DFT results

At the r2SCAN+rVV10 level, the etch step (*O)Si(OH)3 + HCOOH(g) → *OH + Si(OCHO)(OH)3(g) (HCOOH breaking the last Si-O back bond; once the site has reacted with 2 H2O) on α-cristobalite SiO2(101) with 4.9 single silanols per nm² (1.63 nm² cell) shows an O–H distance of the newly created bond at the product geometry of 0.97 Å.